DFT results

| formula | space group | system | theory | remark | result |
|---|---|---|---|---|---|
| SrAgGeTaO<sub>6</sub> | P4/nmm | - | HSE | - | magnetic moment 0.0 μB per atom |
| (NO2)8(PBrF5)(PF6)7 | Amm2 | - | HSE06+D3 | - | magnetic moment 0.0 μB per atom |
| Ti7Sn16TeO48 | Cmmm | - | HSE | - | calculated electronic band gap E<sub>g</sub> with SOC included 1.89 eV; calculated density 6.22 g/cc; energy above the convex hull of competing phases 57 meV/atom |
| PbCuO<sub>2</sub> | Imma | ion: O, by: vacancy, directions: 3 | r2SCAN+U (on a learned potential's structures, which DFT didn't relax again where its forces were small, with any size correction from that potential's own relaxations) | here with no correction for the supercell's size | 3D percolation barrier for vacancy-mediated O migration 0.91 eV |
| BaZr12C9O6 | Cmcm | - | r²SCAN | - | bulk modulus K 139 GPa |
| CaPr<sub>5</sub>C<sub>2</sub>Br<sub>9</sub> | Cm | - | r²SCAN | - | G 11 GPa; elastic modulus 29 GPa |
| Pt2Ge | I4/mmm | (001) surface, sites: 2 | RPA, on RPBE's structures | - | ΔE_H* (RPA) -0.49 eV; RPA adsorption energy of CO -0.76 eV; E<sub>ads</sub>(H) − E<sub>ads</sub>(CO) (RPA) 0.27 eV |
| Mn<sub>2</sub>InTaO<sub>6</sub> | R3 | - | r2SCAN+U | - | calculated density 6.99 g/cc; energy above the convex hull of competing phases 21 meV/atom |